| Compound | Space group | Method | Result |
|---|---|---|---|
| SrCaNi3 | P3m1 | r2SCAN+rVV10 | imaginary part of the interband dielectric function at 3 eV 7.0; imaginary part of the interband dielectric function at 5 eV 3.2 |
| perovskite-type Rh3YB | - | DFT-r2SCAN | imaginary part of the interband dielectric function at 0.5 eV 17; imaginary part of the interband dielectric function at 0.75 eV 13; imaginary part of the interband dielectric function at 1 eV 13; imaginary part of the interband dielectric function at 1.25 eV 17; imaginary part of the interband dielectric function at 1.5 eV 17; imaginary part of the interband dielectric function at 2 eV 29 |
| GaAg4Mg3 | I4/mmm, no. 139 | DFT-r2SCAN | imaginary part of the interband dielectric function at 0.5 eV 85; imaginary part of the interband dielectric function at 0.75 eV 31; imaginary part of the interband dielectric function at 1 eV 29; imaginary part of the interband dielectric function at 1.25 eV 16; imaginary part of the interband dielectric function at 1.5 eV 15; imaginary part of the interband dielectric function at 2 eV 23 |
| Sr2Ge | P6_3/mmc, no. 194 | DFT-r2SCAN | imaginary part of the interband dielectric function at 0.5 eV 1.7; imaginary part of the interband dielectric function at 0.75 eV 2.1; imaginary part of the interband dielectric function at 1 eV 7.0; imaginary part of the interband dielectric function at 1.25 eV 12; imaginary part of the interband dielectric function at 1.5 eV 13; imaginary part of the interband dielectric function at 2 eV 19 |
| ZnAu2Y | Fm-3m, no. 225 | DFT-r2SCAN | imaginary part of the interband dielectric function at 3 eV 4.9; imaginary part of the interband dielectric function at 5 eV 7.6 |
| Ba6P2Br3Cl | C2/m, no. 12 | r2SCAN+rVV10 | imaginary part of the interband dielectric function at 0.5 eV 2.9; imaginary part of the interband dielectric function at 0.75 eV 1.8; imaginary part of the interband dielectric function at 1 eV 0.79; imaginary part of the interband dielectric function at 1.25 eV 0.48; imaginary part of the interband dielectric function at 1.5 eV 0.36; imaginary part of the interband dielectric function at 2 eV 0.80 |
| Pt3P2 | C2/c, no. 15 | DFT-r2SCAN | imaginary part of the interband dielectric function at 0.5 eV 56; imaginary part of the interband dielectric function at 0.75 eV 54; imaginary part of the interband dielectric function at 1 eV 45; imaginary part of the interband dielectric function at 1.25 eV 36; imaginary part of the interband dielectric function at 1.5 eV 30; imaginary part of the interband dielectric function at 2 eV 22 |
| SnPtMgCa | Amm2, no. 38 | DFT-r2SCAN | imaginary part of the interband dielectric function at 3 eV 15; imaginary part of the interband dielectric function at 5 eV 5.1 |
| Ni6AuZn5 | P2/m | DFT-r2SCAN | imaginary part of the interband dielectric function at 0.5 eV 45; imaginary part of the interband dielectric function at 0.75 eV 34; imaginary part of the interband dielectric function at 1 eV 32; imaginary part of the interband dielectric function at 1.25 eV 28; imaginary part of the interband dielectric function at 1.5 eV 23; imaginary part of the interband dielectric function at 2 eV 14 |
| Sn3AuTe2 | I4/mmm, no. 139 | r2SCAN+rVV10 | imaginary part of the interband dielectric function at 0.5 eV 53; imaginary part of the interband dielectric function at 0.75 eV 43; imaginary part of the interband dielectric function at 1 eV 47; imaginary part of the interband dielectric function at 1.25 eV 51; imaginary part of the interband dielectric function at 1.5 eV 47; imaginary part of the interband dielectric function at 2 eV 30 |
| AlGa2Nb | I-4m2, no. 119 | DFT-r2SCAN | imaginary part of the interband dielectric function at 0.5 eV 4.3; imaginary part of the interband dielectric function at 0.75 eV 8.7; imaginary part of the interband dielectric function at 1 eV 11; imaginary part of the interband dielectric function at 1.25 eV 12; imaginary part of the interband dielectric function at 1.5 eV 14; imaginary part of the interband dielectric function at 2 eV 27 |
| AuRuNb2 | P4/mmm, no. 123 | DFT-r2SCAN | imaginary part of the interband dielectric function at 3 eV 21; imaginary part of the interband dielectric function at 5 eV 11 |
| LuCuIn | P-62m | DFT-r2SCAN | imaginary part of the interband dielectric function at 3 eV 13; imaginary part of the interband dielectric function at 5 eV 6.0 |
| AlNb2Zr | P4/mmm, no. 123 | DFT-r2SCAN | imaginary part of the interband dielectric function at 3 eV 21; imaginary part of the interband dielectric function at 5 eV 6.5 |
| Au2CaGe | Pnma, no. 62 | DFT-r2SCAN | imaginary part of the interband dielectric function at 0.5 eV 84; imaginary part of the interband dielectric function at 0.75 eV 52; imaginary part of the interband dielectric function at 1 eV 34; imaginary part of the interband dielectric function at 1.25 eV 19; imaginary part of the interband dielectric function at 1.5 eV 14; imaginary part of the interband dielectric function at 2 eV 11 |
| Y4C2Te | R-3m, no. 166 | r2SCAN+rVV10 | imaginary part of the interband dielectric function at 0.5 eV 15; imaginary part of the interband dielectric function at 0.75 eV 7.3; imaginary part of the interband dielectric function at 1 eV 4.5; imaginary part of the interband dielectric function at 1.25 eV 5.1; imaginary part of the interband dielectric function at 1.5 eV 5.4; imaginary part of the interband dielectric function at 2 eV 8.5 |
| ZrScN | P3m1, no. 156 | DFT-r2SCAN | imaginary part of the interband dielectric function at 0.5 eV 16; imaginary part of the interband dielectric function at 0.75 eV 18; imaginary part of the interband dielectric function at 1 eV 21; imaginary part of the interband dielectric function at 1.25 eV 35; imaginary part of the interband dielectric function at 1.5 eV 13; imaginary part of the interband dielectric function at 2 eV 13 |
| PdNb2Ti | P4mm, no. 99 | DFT-r2SCAN | imaginary part of the interband dielectric function at 0.5 eV 79; imaginary part of the interband dielectric function at 0.75 eV 84; imaginary part of the interband dielectric function at 1 eV 62; imaginary part of the interband dielectric function at 1.25 eV 44; imaginary part of the interband dielectric function at 1.5 eV 40; imaginary part of the interband dielectric function at 2 eV 29 |
| Sr2Ni3P3 | Immm | DFT-r2SCAN | imaginary part of the interband dielectric function at 3 eV 7.0; imaginary part of the interband dielectric function at 5 eV 7.2 |
| TiHfCN | R3m, no. 160 | DFT-r2SCAN | imaginary part of the interband dielectric function at 0.5 eV 9.2; imaginary part of the interband dielectric function at 0.75 eV 2.9; imaginary part of the interband dielectric function at 1 eV 4.6; imaginary part of the interband dielectric function at 1.25 eV 5.1; imaginary part of the interband dielectric function at 1.5 eV 4.5; imaginary part of the interband dielectric function at 2 eV 4.0 |
| IrMg4Y | Pmma, no. 51 | DFT-r2SCAN | imaginary part of the interband dielectric function at 3 eV 12; imaginary part of the interband dielectric function at 5 eV 4.9 |
| Pd2Zn2In | P4/mbm | DFT-r2SCAN | imaginary part of the interband dielectric function at 0.5 eV 64; imaginary part of the interband dielectric function at 0.75 eV 21; imaginary part of the interband dielectric function at 1 eV 17; imaginary part of the interband dielectric function at 1.25 eV 29; imaginary part of the interband dielectric function at 1.5 eV 27; imaginary part of the interband dielectric function at 2 eV 12 |
| Sn3Mg6La2 | P-62m, no. 189 | DFT-r2SCAN | imaginary part of the interband dielectric function at 3 eV 16; imaginary part of the interband dielectric function at 5 eV 5.4 |
| Ga8Cu3Ca3 | Immm, no. 71 | DFT-r2SCAN | imaginary part of the interband dielectric function at 0.5 eV 33; imaginary part of the interband dielectric function at 0.75 eV 26; imaginary part of the interband dielectric function at 1 eV 38; imaginary part of the interband dielectric function at 1.25 eV 44; imaginary part of the interband dielectric function at 1.5 eV 32; imaginary part of the interband dielectric function at 2 eV 24 |